DFT results

r2SCAN meta-GGA run on germanium monotelluride [R3m], polar rhombohedral structure, in tension along [0001], other stresses relaxed finished: d_min(Ge–Te) at peak stress (neighbor pairs of the unstrained lattice) = 2.79 Å, longest Ge-Te distance at maximum stress among pairs that are neighbours in the undeformed lattice = 3.54 Å